Crystal; Space group; System; Theory; Remark; Result
Co3Ni2Pt; No. 156; (11-20) slab, slab thickness = 3.8 Å; r²SCAN; -; total magnetic moment per atom 1.3 Bohr magnetons per atom
serrabrancaite (H2MnO5P); -; point defect S_O (next to 1 P), site fraction 1/20; HSE12; not the ground state; "calculated max. energy gap near E_F 2.890 eV; calculated E_LUMO − E_HOMO 2.890 eV; net spin magnetic moment per cell 16 μB; largest local magnetic moment (spin contribution) 3.611 μB"
MnCo5Ga4; P4/mmm; (110) surface, 8.0 Å film; MACE-MPA-0 (machine-learned potential); -; surface energy γ 1.6 J m-2
MgP2Zn2; No. 164; (11-20) slab, slab thickness = 5.9 Å; HSE; -; VBM depth below vacuum 5.3 eV
Al4CoCu2; No. 166; point defect Al_Cu[0], 28-atom supercell; GGA-PBEsol; -; "electronic DOS in a window of about ±0.4 eV centered on the Fermi energy 0.478 states/eV per atom; spin polarisation near the Fermi level -13.77 %; net spin magnetic moment per cell 2.272 μB; largest local magnetic moment (spin contribution) 0.593 μB"
LaYP2; R-3m; Se substituting for P, 7.14% Se; HSE; -; electronic DOS in a window of about ±0.4 eV centered on the Fermi energy 0.108 states/eV per atom
AlGa2Y6; No. 189; -; r²SCAN; -; electronic DOS in a window of about ±0.4 eV centered on the Fermi energy 1.135 states/eV per atom
Nb3Si2; No. 127; point defect Re_Si, site fraction 1/12; r2SCAN+SOC; -; substitution energy E_sub 2.5 eV
Si2GeSn; R3m; neutral Si vacancy (next to 4 Ge), 32-atom cell, from the pure elements; HSE; doubtful: it includes the strain energy of another functional's geometry; E_form 2.6 eV
GeSc; No. 63; point defect As_Ge, 25% As-doped; DFT-LDA; -; electronic DOS in a window of about ±0.4 eV centered on the Fermi energy 0.434 states/eV per atom
Mo5V3; No. 123; point defect W_V (site 1 of 2), site fraction 1/12; r2SCAN+SOC; -; electronic DOS in a window of about ±0.4 eV centered on the Fermi energy 0.562 states/eV per atom
Au2Nb2V; No. 139; (001) slab, slab thickness = 7.6 Å; GGA-PBEsol; -; workfunction 4.9 eV
Bi2CaO6; No. 162; point defect v_Bi[0], 27-atom host supercell, chemical potentials taken from the elemental phases; GGA-PBEsol; -; E_form 6.5 eV
GeNiTi; -; (110) surface slab, ~8 Å thick, indexed on the ordered crystal's axes; HSE; -; calculated band gap 0.4 eV
Al2CuNiPt2Ti2; No. 115; point defect Zn_Cu, site fraction 1/4; HISS; -; electronic DOS in a window of about ±0.4 eV centered on the Fermi energy 0.345 states/eV per atom
Cu5GeNiSc2; No. 8; -; DFT-LDA; doubtful: it includes the strain energy of another functional's geometry; heat of formation -0.3 eV/atom
C3Nb5W; No. 156; point defect Zr_W, site fraction 1/4; vdW-DF; -; electronic DOS in a window of about ±0.4 eV centered on the Fermi energy 0.489 states/eV per atom
Bi3InTe6; No. 36; point defect H_i[0], 40-atom host supercell, chemical potentials taken from the elemental phases; GGA-PBEsol; -; E_form 0.4 eV
Cd3Se4TeZn2; No. 8; -; HSE; -; heat of formation -0.7 eV/atom
Hf3Rh2PdAl3; P31m; neutral Hf-on-Al antisite, 27-atom cell; r²SCAN; -; "mean radial displacement of the defect's first coordination shell (positive outward) 0.097 Å; maximum host-atom displacement 0.299 Å"
chalcopyrite CuGaTe2; -; point defect Zn_Cu, biaxial ε_∥ = +2% on (001), doping level 1/8; GGA-PBEsol; -; calculated E_LUMO − E_HOMO 0.000 eV
GaI2; No. 5; (100) slab, slab thickness = 12.4 Å; r2SCAN+rVV10; -; surface energy γ 0.1 J m-2
Au4HfMg3; No. 123; (110) slab, slab thickness = 11.4 Å; r2SCAN+SOC; -; calculated band gap 0.0 eV
Fe5Co3B8; Pm; -; PBEsol+DMFT; -; "maximum long-time d-shell magnetic moment in the paramagnetic phase 1.001 μB; largest instantaneous d-shell magnetic moment 1.933 μB"
ScBiO3; P21/c; (001) surface, 3.8 Å film; HSE; -; "average distance from each atom to its closest neighbor 2.042 Å; slab thickness between the outermost nuclei 2.581 Å; minimum interatomic distance 1.986 Å"
Hf2Zr6ON; Fm-3m; -; r²SCAN; -; "transverse elastic wave velocity in the polycrystal 3.022 km/s; elastic-constant Debye temperature T_D 376.8 K"
C5V2Zr3; No. 12; point defect Zr_V[0], 30-atom host supercell, chemical potentials taken from the elemental phases; r2SCAN+D3(BJ)-ATM; doubtful: it includes the strain energy of another functional's geometry; E_form -1.3 eV
Ba2InTe4; No. 11; -; DFT-LDA; -; calculated band gap 0.0 eV
InNb6S8; No. 143; -; r2SCAN-L; -; electronic DOS in a window of about ±0.4 eV centered on the Fermi energy 0.320 states/eV per atom
Au3Bi2Sn2; No. 12; (110) slab, slab thickness = 8.1 Å; HISS; doubtful; electronic DOS in a window of about ±0.2 eV centered on the Fermi energy 0.353 states/eV per atom
Ta3Cr; P4/mmm; (110) surface, 8.9 Å film; r²SCAN; -; electronic DOS in a window of about ±0.2 eV centered on the Fermi energy 0.900 states/eV per atom
Ga3LaRh; No. 107; point defect La_Ga[0] (5-fold site), 25-atom host supercell, chemical potentials taken from the elemental phases; GGA-PBEsol; -; E_form 1.2 eV